First-principles data

PET-MAD-S 1.6 (machine-learned potential) run on Zn2HgS2Te in Cm, #8 finished: compression modulus = 57 GPa
SevenNet-0 (machine-learned potential) run on Cu2HgSiSTe3 in Cm, #8 finished: compression modulus = 41 GPa